Computed values

r²SCAN + SOC gives Co6 Fe1 Zn1 (P-6m2) an orbital moments (spins along c, Fe) of 0.067 μB, an orbital moments (spins along c, Zn) of -0.002 μB, an orbital moments (spins along a, Fe) of 0.067 μB and an orbital moments (spins along a, Zn) of -0.002 μB.
r²SCAN + SOC predicts that Al2 Co1 Cu2 Pd1 Ti2 (P-4m2) has an orbital moments (spins along a, Ti) of 0.002 μB and an orbital moments (spins along c, Ti) of -0.002 μB.
r²SCAN + SOC predicts that Al1 Co1 Rh1 Y2 (Imm2) has an orbital moments (spins along [1 0 −0.01], Y) of -0.003 μB, an orbital moments (spins along [1 0 −0.01], Co) of 0.059 μB, an orbital moments (spins along [1 0 −0.01], Rh) of 0.005 μB and an orbital moments (spins along b, Y) of -0.001 μB.
r²SCAN + SOC gives 6H-Ba$_{3}$YRu$_{2}$O$_{9}$ an orbital moments (spins along c, Ru) of -0.014 μB and an orbital moments (spins along a, Ru) of 0.017 μB.
r²SCAN + SOC gives ScFe6Ge4 (R-3m) an orbital moments (spins along c, Fe) of 0.061 μB and an orbital moments (spins along a, Fe) of 0.063 μB.
r²SCAN + SOC gives Mn1 Nb4 Ru5 (C2/m) an orbital moments (spins along [0.78 0 1], Mn) of 0.022 μB and an orbital moments (spins along b, Mn) of 0.022 μB.
r²SCAN + SOC predicts that Ba2 Mn1 O6 Po1 (Fm-3m) has an orbital moments (spins along c, Mn) of -0.019 μB and an orbital moments (spins along a, Mn) of -0.018 μB.
r²SCAN + SOC predicts that Co2 Cr1 Ir1 (Amm2) has an orbital moments (spins along a, Ir) of 0.090 μB and an orbital moments (spins along c, Ir) of 0.106 μB.
r²SCAN + SOC gives B4 Ca1 Mn1 (Pbam) an orbital moments (spins along a, Mn) of -0.003 μB and an orbital moments (spins along b, Mn) of -0.003 μB.
r²SCAN + SOC gives Ba1 Co4 P4 Y1 (P4/mmm) an orbital moments (spins along c, Co) of 0.020 μB, an orbital moments (spins along a, Y) of 0.006 μB and an orbital moments (spins along a, Co) of 0.019 μB.
r²SCAN + SOC predicts that Zr2Cr2Si2C (C2/m) has an orbital moments (spins along [0.05 0 1], Cr) of -0.004 μB and an orbital moments (spins along b, Cr) of -0.005 μB.
r²SCAN + SOC predicts that B1 Fe2 Ni8 (Immm) has an orbital moments (spins along a, Fe) of 0.052 μB and an orbital moments (spins along b, Fe) of 0.051 μB.